DFT results

* RbKZnSn in P21/m, +1.2% (001) biaxial strain: r²SCAN+D3(BJ)-ATM calculated lowest direct band-gap energy E_dir 0.704 eV